Simulation summary

crystal	space group	system	functional	remark	result
bixbyite yttrium oxide	-	vacancy–Si complex (V_O–Si_Y), charge +3, C1 symmetry, local vibrational mode: the 3rd highest of 4, mainly a stretch of O-Si	RPBE at r²SCAN's lattice	its lab check passed, but had no case like this	ω_harm 747 cm⁻¹
alpha-alumina	No. 167	C–C complex (C_O–C_O), charge +1, C1 symmetry, local vibrational mode: the only one, mainly a stretch of C-C	PBEsol at r²SCAN's lattice	its lab check passed, but had no case like this	ω_harm 1510 cm⁻¹
zinc blende SiGe	-	H–C complex (H_i–C_Si), an ordered alloy, charge 0, C3v symmetry, local vibrational mode: the 2nd highest of 4, a bend or wag of H across its bond to C, 2-fold degenerate	RPBE at r²SCAN's lattice	-	vibrational wavenumber in the harmonic approximation using a cell with 64 sites and a single k point 909 cm⁻¹
α-cristobalite SiO2(101) with 4.9 single silanols per nm²	-	band of the rock of CH3 bonded to N (mixed with the bend of OH bonded to Si; antisymmetric N-C stretch of CH3 bonded to N; the 3rd highest in wavenumber of 3 such; one mode per cell) at the reacting site after the step O-H* + Mo(NMe2)4 → O-Mo(NMe2)3* + HNMe2, 1.6 nm² cell	r²SCAN+rVV10	such values missed their lab check in r2SCAN+rVV10; the product may have lower forms	harmonic vibrational wavenumber ν̃ 1026 cm⁻¹
bare Al(111)	-	band of the antisymmetric C-H stretch of CH3 bonded to Al (2 modes per cell) at the reacting site after the step SiMe3* → SiMe2* + Me* (earlier: SiMe3(NMe2) dissociates at its bond to NMe2), 1.1 nm² cell	rev-vdW-DF2	such values missed their lab check in r2SCAN+rVV10; the product may have lower forms	intensity-weighted average harmonic wavenumber 2979 cm⁻¹
a-InGaZnO4 terminated by OH at an areal density of 6.9 nm⁻²	-	band of the Ga-O stretch of O bonded to Ga and Si (one mode per cell) at the reacting site before the step O-H* + O-SiH2(NEt2)* → (O)2SiH2* + HNEt2 (earlier: SiH2(NEt2)2 binds at O-H and loses NEt2 as HNEt2), 1.2 nm² cell	PBEsol	such values missed their lab check in r2SCAN+rVV10; one small patch, and a learned potential made the glass	harmonic vibrational wavenumber ν̃ 566 cm⁻¹
H-terminated Si(001)-(2×1)	-	band of the wag of BH2 bonded to two Si (mixed with the antisymmetric Si-B stretch of BH2 bonded to two Si; one mode per cell) at the reacting site after the step BH3(g) + H* → BH2* + H2(g) (at a surface Si atom), 2.4 nm² cell	r²SCAN+rVV10	other bonds also changed, which the equation doesn't show; the product may have lower forms	harmonic vibrational wavenumber ν̃ 771 cm⁻¹; harmonic wavenumber ν̃ of the deuterated analogue (D instead of H) 676 cm⁻¹
θ_O = 0.5 ML on Mo(110), threefold hollow sites, (2×1)	-	band of the Mo-N stretch of NH2 bonded to Mo and N (mixed with the skeletal bend at NH bonded to two Mo and N; one mode per cell) at the reacting site after the step N2H4 → NHNH2* + H* (N2H4 dissociates at a bond to H), 1.1 nm² cell	r²SCAN+rVV10	such values missed their lab check in r2SCAN+rVV10; the product may have lower forms	harmonic vibrational wavenumber ν̃ 403 cm⁻¹; harmonic wavenumber ν̃ of the deuterated analogue (D instead of H) 372 cm⁻¹
bare ruthenium (0001) substrate	-	band of the wag of NH2 bonded to two Ru (one mode per cell) at the reacting site before the step NH2* → NH* + H* (earlier: NH2 is adsorbed alone), 1.0 nm² cell	rev-vdW-DF2	such values missed their lab check in r2SCAN+rVV10	harmonic vibrational wavenumber ν̃ 697 cm⁻¹
Ge(100)-(2×1)-H phase with all dimers doubly occupied as H–Ge–Ge–H	-	band of the twist of CH2 bonded to C and N (one mode per cell) at the reacting site after the step Ge-H* + Hf(NEtMe)4 → Ge-NEtMe* + HfH(NEtMe)3, 1.3 nm² cell	rev-vdW-DF2	the product may have lower forms	harmonic vibrational wavenumber ν̃ 1282 cm⁻¹
gallium antimonide-I	-	vacancy–Be complex (V_Sb–Be_Ga), charge 0, Cs symmetry, local vibrational mode: the highest of 3	HSE06 at r²SCAN's lattice	-	vibrational wavenumber in the harmonic approximation using a cell with 64 sites and a single k point 527 cm⁻¹
zinc-blende GaAs	F-43m	Si on Ga's site next to Zn on Ga's site, charge 0, Cs symmetry, local vibrational mode: the 2nd highest of 3	HSE06 at r²SCAN's lattice	-	vibrational wavenumber in the harmonic approximation using a cell with 64 sites and a single k point 384 cm⁻¹
cubic MgO (magnesium oxide)	No. 225	H–Ga complex (H_i–Ga_Mg), charge 0, C3v symmetry, local vibrational mode: the highest of 2, mainly a stretch of Ga-H	PBEsol at r²SCAN's lattice	-	ω_harm 2252 cm⁻¹
diamond(111), with one H on each top C atom	-	gain peak (mostly the rock of CH3 bonded to N; the 3rd highest in wavenumber of 3 such) in the infrared difference spectrum (after less before, reacting groups only, field normal to the surface, 20 cm-1 line width) of the step C-H* + Hf(NMe2)4 → C-Hf(NMe2)3* + HNMe2, 0.9 nm² cell	r²SCAN+rVV10	the product may have lower forms	harmonic vibrational wavenumber ν̃ 1076 cm⁻¹
zinc blende cadmium telluride	No. 216	H–Na complex (H_i–Na_Cd), charge 0, C3v symmetry, local vibrational mode: the 2nd highest of 4, a bend or wag of H across its bond to Te, 2-fold degenerate	PBEsol at r²SCAN's lattice	-	vibrational wavenumber in the harmonic approximation using a cell with 64 sites and a single k point 371 cm⁻¹
(-111) facet of monoclinic HfO2 hydroxylated to 2.3 terminal and 2.3 bridging OH sites per nm²	-	band of the skeletal bend at C bonded to C and two O (mixed with the skeletal bend at C bonded to C and three F; one mode per cell) at the reacting site after the step OH* + CF3COOH → O2CCF3* + H2O, 1.3 nm² cell	rev-vdW-DF2	such values missed their lab check in r2SCAN+rVV10; the product may have lower forms	harmonic vibrational wavenumber ν̃ 769 cm⁻¹
β-Si3N4(0001) with 6.0 NH2 and 6.0 NH per nm²	-	band of the N-H stretch of weakly hydrogen-bonded NH2 bonded to Hf and Si (the higher in wavenumber of 2 such; one mode per cell) at the reacting site after the step N-H* + HfBr4 → N-HfBr3* + HBr, 1.5 nm² cell	rev-vdW-DF2	such values missed their lab check in r2SCAN+rVV10; the product may have lower forms	harmonic vibrational wavenumber ν̃ 3404 cm⁻¹
bare rhodium (111) substrate	-	band of the bend of OH bonded to three Rh (mixed with the antisymmetric Rh-O stretch of OH bonded to three Rh; 2 modes per cell) at the reacting site after the step H2O → OH* + H* (H2O dissociates at a bond to H), 1.0 nm² cell	r²SCAN+rVV10	such values missed their lab check in r2SCAN+rVV10; the product may have lower forms	intensity-weighted average harmonic wavenumber 497 cm⁻¹; harmonic wavenumber ν̃ of the deuterated analogue (D instead of H) 409 cm⁻¹
hydroxyl-covered monoclinic ZrO2(-111) with 4.5 bridged OH groups per nm²	-	band of the bend of OH bonded to Hf and two Zr (the higher in wavenumber of 2 such; one mode per cell) at the reacting site before the step O-HfCl3* + H2O → O-HfCl2(OH)* + HCl (earlier: HfCl4 binds at O-H and loses Cl as HCl), 1.3 nm² cell	rev-vdW-DF2	such values missed their lab check in r2SCAN+rVV10	harmonic vibrational wavenumber ν̃ 857 cm⁻¹
cubic indium oxide	-	Sn–C complex (Sn_In–C_O), charge 0, C1 symmetry, local vibrational mode: the only one	r2SCAN	its lab check passed, but had no case like this	ω_harm 741 cm⁻¹; ω_harm (¹²C → ¹³C at the defect's C) 715 cm⁻¹
zircon (ZrSiO4)	-	P–N complex (P_Si–N_O), charge +1, Cs symmetry, local vibrational mode: the only one	HSE06 at r²SCAN's lattice	its lab check passed, but had no case like this; may lie within the host's longitudinal optical band	ω_harm 1139 cm⁻¹
zinc blende gallium phosphide	-	S–N complex (S_P–N_P), charge +1, Cs symmetry, local vibrational mode: the 3rd highest of 3	r2SCAN	-	ω_harm 459 cm⁻¹; vibrational wavenumber in the harmonic approximation using a cell with 64 sites and a single k point 468 cm⁻¹; harmonic vibrational frequency with the defect's ¹⁴N replaced by ¹⁵N 445 cm⁻¹
B4 zinc oxide	-	Li–Mg complex (Li_i–Mg_Zn), charge +1, Cs symmetry, local vibrational mode: the 2nd highest of 5	RPBE at r²SCAN's lattice	its lab check passed, but had no case like this; may lie within the host's longitudinal optical band	ω_harm 585 cm⁻¹
wurtzite gallium nitride	-	N–Al complex (N_i–Al_Ga), charge +2, C1 symmetry, local vibrational mode: the 3rd highest of 8	RPBE at r²SCAN's lattice	may lie within the host's longitudinal optical band	vibrational wavenumber in the harmonic approximation using a cell with 72 sites and a single k point 775 cm⁻¹
bare iridium (111) substrate	-	band of the twist of NH2 bonded to two Ir (the lower in wavenumber of 2 such; one mode per cell) at the reacting site after the step N2H4 → NH2* + NH2* (N2H4 dissociates at its N-N bond), 1.0 nm² cell	rev-vdW-DF2	such values missed their lab check in r2SCAN+rVV10; the product may have lower forms	harmonic vibrational wavenumber ν̃ 759 cm⁻¹
CuAu-I ordered InGaAs2	No. 115	H–S complex (H_i–S_As), In and Ga in alternate (001) planes (the real alloy is mostly random), charge 0, Cs symmetry, local vibrational mode: the highest of 5, mainly a stretch of Ga-H	HSE06 at r²SCAN's lattice	-	vibrational wavenumber in the harmonic approximation using a cell with 64 sites and a single k point 1677 cm⁻¹
monoclinic gallium oxide	-	Si–Mg complex (Si_Ga–Mg_Ga), charge 0, at a 6-fold site of Ga and a 4-fold site of Ga, C1 symmetry, local vibrational mode: the highest of 4, mainly a stretch of O-Si	HSE06 at r²SCAN's lattice	its lab check passed, but had no case like this	ω_harm 940 cm⁻¹
bromellite (beryllium oxide)	-	H–vacancy complex (H_i–V_Be), charge -1, Cs symmetry, local vibrational mode: the highest of 3, mainly a stretch of O-H	RPBE at r²SCAN's lattice	-	ω_harm 3119 cm⁻¹